| Compound | Case | Theory | Remark | Result |
|---|---|---|---|---|
| amorphous InGaZnO4 of low density (5.24 g/cm³) | O atom (bonded to 1 In and 2 Zn; 3.17 Å from the defect) at interstitial H (charge +1; as a hydroxyl; nearest metals Zn at 2.4 Å, In at 2.6 Å, Zn at 2.6 Å, Zn at 2.8 Å and In at 2.9 Å) | HSE06 on r2SCAN geometries | such values missed their lab check; a learned potential made the glass | ¹⁷O quadrupole coupling C_Q (eQV_zz/h) 5.44 MHz |
| amorphous 1:1:2 indium-gallium-zinc oxide | O atom (bonded to 1 In and 3 Zn; 3.00 Å from the defect) at interstitial H (charge -1; as H on metal; nearest metals In at 1.8 Å, In at 1.9 Å, Zn at 2.2 Å, Zn at 2.9 Å and Zn at 3.2 Å) | HSE06 on r2SCAN geometries | such values missed their lab check; a learned potential made the glass; usually not the lowest form at this charge; includes a lasting rearrangement of the glass; the sign means little, as η is near 1 | ¹⁷O quadrupole coupling C_Q (eQV_zz/h) 1.91 MHz |
| amorphous 3:1:2 indium-gallium-zinc oxide | O atom (bonded to 2 In, 1 Ga and 1 Zn; 2.82 Å from the defect) at an O vacancy holding one H (charge +1; as H on metal; the missing O was bonded to 1 In, 1 Ga and 2 Zn; nearest metals Zn at 2.0 Å, Zn at 2.0 Å, In at 2.5 Å, Ga at 2.9 Å and Ga at 3.2 Å) | LAK on r2SCAN geometries | such values missed their lab check; a learned potential made the glass; the sign means little, as η is near 1 | ¹⁷O quadrupole coupling C_Q (eQV_zz/h) 3.23 MHz |
| amorphous Ga-Zn oxide (Ga:Zn = 5:1) | O atom (bonded to 2 Ga and 1 Zn; to 1 Ga and 2 Zn without the defect; 3.75 Å from the defect) at interstitial H (charge +1; as a hydroxyl; nearest metals Ga at 2.4 Å, Ga at 2.6 Å, Ga at 2.6 Å, Ga at 2.8 Å and Ga at 3.4 Å) | HSE06 on r2SCAN geometries | such values missed their lab check; a learned potential made the glass; includes a lasting rearrangement of the glass | ¹⁷O quadrupole coupling C_Q (eQV_zz/h) 3.60 MHz |
| amorphous In-Zn oxide (In:Zn = 1:1) | O atom (neighbours Zn at 1.93 Å (which has 4 O), Zn at 1.96 Å (2 O), Zn at 1.97 Å (5 O), In at 2.12 Å (5 O); 3.06 Å from the defect) at an O vacancy (charge 0; the missing O was bonded to 1 In and 3 Zn; nearest metals Zn at 1.4 Å, Zn at 1.8 Å, Zn at 1.9 Å, In at 2.3 Å and Zn at 3.0 Å) | r2SCAN | such values missed their lab check; a learned potential made the glass; the sign means little, as η is near 1 | ¹⁷O quadrupole coupling C_Q (eQV_zz/h) 1.22 MHz; η (EFG) 0.89 |
| amorphous In-Ga-Zn oxide (In:Ga:Zn = 2:1:1) | O atom (bonded to 1 In and 3 Zn; to 1 In and 4 Zn without the defect; 3.70 Å from the defect) at interstitial H (charge -1; as a hydroxyl; nearest metals In at 2.5 Å, Zn at 2.6 Å, Ga at 2.6 Å, In at 2.6 Å and In at 3.0 Å) | r2SCAN | such values missed their lab check; a learned potential made the glass; it may ionize in a larger cell; metals trap two of the electrons, and in HSE06 such forms are almost never as stable as charge +1; includes a lasting rearrangement of the glass | ¹⁷O quadrupole coupling C_Q (eQV_zz/h) 2.00 MHz; η (EFG) 0.54 |
| amorphous 2:1:2 indium-gallium-zinc oxide | O atom (bonded to 2 Ga and 2 Zn; 3.02 Å from the defect) at an O vacancy (charge 0; the missing O was bonded to 3 In and 1 Ga; nearest metals Ga at 1.6 Å, In at 1.9 Å, In at 2.4 Å, In at 2.4 Å and Ga at 3.5 Å) | LAK on r2SCAN geometries | such values missed their lab check; a learned potential made the glass | ¹⁷O quadrupole coupling C_Q (eQV_zz/h) 2.34 MHz |
| amorphous 10:1:1 indium-gallium-zinc oxide | O atom (bonded to 3 In; to 4 In without the defect; 2.24 Å from the defect) at an O vacancy (charge +2; the missing O was bonded to 3 In; nearest metals In at 1.9 Å, In at 2.2 Å, In at 2.6 Å, In at 3.5 Å and In at 3.7 Å) | LAK on r2SCAN geometries | such values missed their lab check; a learned potential made the glass; the structure isn't a minimum in HSE06; includes a lasting rearrangement of the glass; the sign means little, as η is near 1 | ¹⁷O quadrupole coupling C_Q (eQV_zz/h) -4.05 MHz |
| amorphous 2:2:1 indium-gallium-zinc oxide | O atom (bonded to 3 Ga at 1.83 to 1.89 Å), defect-free, quenched sample 2 | r2SCAN | such values missed their lab check; a learned potential made the glass | ¹⁷O quadrupole coupling C_Q (eQV_zz/h) 5.19 MHz; η (EFG) 0.07 |
| amorphous 1:4:1 indium-gallium-zinc oxide | O atom (bonded to 3 Ga; 3.17 Å from the defect) at an O vacancy holding one H (charge -1; as H on metal; the missing O was bonded to 3 Ga; nearest metals Ga at 1.5 Å, Ga at 1.6 Å, Ga at 2.1 Å, Ga at 2.7 Å and Ga at 3.4 Å) | r2SCAN | such values missed their lab check; a learned potential made the glass; metals trap two of the electrons, and in HSE06 such forms are almost never as stable as charge +1; the sign means little, as η is near 1 | ¹⁷O quadrupole coupling C_Q (eQV_zz/h) 4.34 MHz; η (EFG) 0.98 |
| a-In<sub>2</sub>O<sub>3</sub> | O atom (bonded to 3 In; 3.10 Å from the defect) at an O vacancy (charge 0; the missing O was bonded to 4 In; nearest metals In at 2.0 Å, In at 2.0 Å, In at 2.4 Å, In at 2.7 Å and In at 4.0 Å) | HSE06 on r2SCAN geometries | such values missed their lab check; a learned potential made the glass; it may ionize in a larger cell | ¹⁷O quadrupole coupling C_Q (eQV_zz/h) 4.82 MHz |
| amorphous 4:2:3 indium-gallium-zinc oxide | O atom (bonded to 3 In and 1 Zn; 2.83 Å from the defect) at interstitial H (charge -1; as a hydroxyl; nearest metals Zn at 2.4 Å, In at 2.6 Å, In at 2.6 Å, In at 3.0 Å and In at 3.0 Å) | HSE06 on r2SCAN geometries | such values missed their lab check; a learned potential made the glass; it may ionize in a larger cell; metals trap two of the electrons, and in HSE06 such forms are almost never as stable as charge +1; includes a lasting rearrangement of the glass | ¹⁷O quadrupole coupling C_Q (eQV_zz/h) -4.87 MHz |
| amorphous 1:3:2 indium-gallium-zinc oxide | O atom (bonded to 2 Ga and 1 Zn; 2.78 Å from the defect) at an O vacancy (charge 0; the missing O was bonded to 3 Ga; nearest metals Ga at 1.4 Å, Ga at 1.6 Å, Ga at 3.3 Å, Zn at 3.3 Å and Zn at 3.3 Å) | HSE06 on r2SCAN geometries | such values missed their lab check; a learned potential made the glass; the sign means little, as η is near 1 | ¹⁷O quadrupole coupling C_Q (eQV_zz/h) 4.90 MHz |
| amorphous 5:1:3 indium-gallium-zinc oxide | O atom (bonded to 1 In, 2 Ga and 1 Zn; 2.76 Å from the defect) at an O vacancy (charge +2; the missing O was bonded to 1 Ga and 2 Zn; nearest metals Zn at 2.4 Å, Zn at 2.5 Å, Ga at 2.7 Å, In at 2.9 Å and Ga at 3.4 Å) | r2SCAN | such values missed their lab check; a learned potential made the glass; the sign means little, as η is near 1 | ¹⁷O quadrupole coupling C_Q (eQV_zz/h) 3.34 MHz; η (EFG) 0.97 |
| a-Ga<sub>2</sub>O<sub>3</sub> | O atom (bonded to 3 Ga; 3.47 Å from the defect) at interstitial H (charge -1; as a hydroxyl; nearest metals Ga at 2.5 Å, Ga at 2.5 Å, Ga at 2.8 Å, Ga at 3.0 Å and Ga at 3.0 Å) | r2SCAN | such values missed their lab check; a learned potential made the glass; metals trap two of the electrons, and in HSE06 such forms are almost never as stable as charge +1; includes a lasting rearrangement of the glass | ¹⁷O quadrupole coupling C_Q (eQV_zz/h) 4.14 MHz; η (EFG) 0.23 |
| amorphous InGaO_x (In/Ga = 1/2) | O atom (bonded to 2 In and 1 Ga at 1.86 to 2.15 Å), defect-free, quenched sample 2 | r2SCAN | such values missed their lab check; a learned potential made the glass | ¹⁷O quadrupole coupling C_Q (eQV_zz/h) 4.30 MHz; η (EFG) 0.67 |
| amorphous InZnO_x (In/Zn = 1/5) | O atom (bonded to 4 Zn; 3.20 Å from the defect) at interstitial H (charge +1; as a hydroxyl; nearest metals Zn at 2.4 Å, Zn at 2.5 Å, Zn at 2.6 Å, Zn at 2.6 Å and Zn at 2.7 Å) | HSE06 on r2SCAN geometries | such values missed their lab check; a learned potential made the glass; includes a lasting rearrangement of the glass; the sign means little, as η is near 1 | ¹⁷O quadrupole coupling C_Q (eQV_zz/h) -2.08 MHz |
| amorphous 1:2:1 indium-gallium-zinc oxide | O atom (bonded to 1 In, 1 Ga and 1 Zn; to 2 In, 1 Ga and 1 Zn without the defect; 2.92 Å from the defect) at an O vacancy holding one H (charge -1; as H on metal; the missing O was bonded to 1 In and 2 Ga; nearest metals In at 1.6 Å, Ga at 1.7 Å, Ga at 2.0 Å, Zn at 3.4 Å and In at 3.8 Å) | r2SCAN | such values missed their lab check; a learned potential made the glass; metals trap two of the electrons, and in HSE06 such forms are almost never as stable as charge +1 | ¹⁷O quadrupole coupling C_Q (eQV_zz/h) -3.81 MHz; η (EFG) 0.88 |